{"formula": "SiSe2", "sg": "I-42d", "xc": "vdW-DF-C09", "calculated band gap E_g [eV]": 2.60, "observed": "SiSe2 (phase not stated): band gap = 2.4 eV"}
{"formula": "In2CoNiSb2", "sg": "#160", "xc": "N12", "electronic density of states near the Fermi level (within about 0.2 eV) [states/eV per atom]": 0.369}
{"formula": "CsCdTlCl6", "sg": "#149", "case": "-1.5% biaxial strain in the (0001) plane", "xc": "rev-vdW-DF2", "average volume per atom [A^3/atom]": 34.7}
{"formula": "ZnMoN2", "sg": "P63mc", "case": "+3% biaxial strain in the (10-10) plane, other dimensions held", "xc": "PET-MAD-S 1.6 (machine-learned potential)", "elastic strain energy [meV/atom]": 35.38, "mean biaxial stress (tension positive) [GPa]": 17.05}
{"formula": "KTlS3", "sg": "#36", "case": "+3.38% shear strain between [001] and [010]", "xc": "HSE06", "calculated band gap E_g [eV]": 1.77}
{"formula": "CsNaZn2P2", "sg": "P-3m1", "xc": "PBEsol", "formation energy from the elements [eV atom⁻¹]": -0.41}
{"formula": "W5VN6", "sg": "P-6m2", "xc": "rev-vdW-DF2", "electronic density of states near the Fermi level (within about 0.4 eV) [states/eV per atom]": 0.491}
{"formula": "Sn4SSe3", "sg": "#166", "case": "-3.6% uniaxial strain along [1-100]", "xc": "PET-OMAD-S (machine-learned potential)", "lowest ω_opt(Γ) (< 0 if imaginary) [cm^-1]": 20.68}
{"formula": "B20 rhodium monogermanide", "sg": "#198", "xc": "PBEsol", "remark": "doubtful", "electron-phonon interaction constant lambda": 0.140, "mean free path of electrons at 300 K [nm]": 12.17}
{"formula": "Hf3TiN4", "sg": "#139", "xc": "HSE12s", "calculated band gap E_g [eV]": 0.00}
{"formula": "PbClI", "sg": "#156", "xc": "rVV10", "average volume per atom [A^3/atom]": 36.4}
{"formula": "Ca2AlSn3Ge4", "sg": "Cm", "xc": "HSE06", "remark": "doubtful: the cell and its end members may not have kept one structure", "energy of mixing ΔE_mix (reference states: CaAl2Ge2 and CaSn2Ge2, both in space group P-3m1) [meV/atom]": 33.06}